First-principles data

Formula & System & Method & Result \\
\hline
first transition state for breaking the Mo-N bond of the cluster MoO$_2$(OH)-NHMoO$_2$OH (modelling the oxidised surface of molybdenum nitride) with H$_3$PO$_4$ in water & 3 further explicit waters, etchant at 1 mol/L, a path on which the metal first binds the new group; at this point: Mo-O forms & B3LYP-D4/C-PCM & distance between the central Mo and the leaving N 2.216 Å; imaginary-mode frequency ν$_i$ (magnitude) 36 cm^-1; incipient Mo–O bond length 3.032 Å; bond angle between the attacking and departing groups 97 degrees \\
protonolysis reaction MoOCl$_3$(g) + N$_2$H$_4$(g) → MoO(NH$_2$NH)Cl$_2$(g) + HCl(g) & - & ωB97X-D3(BJ) & new Mo–N bond length in the first product 1.99 Å; MBO(Mo–N) for the new bond in the first product 1.47; Hirshfeld charge q(Mo) in the first product 0.72 e; H-Cl distance (new bond, second product) 1.28 Å; Mayer bond order of the new H-Cl bond in the second product 0.99 \\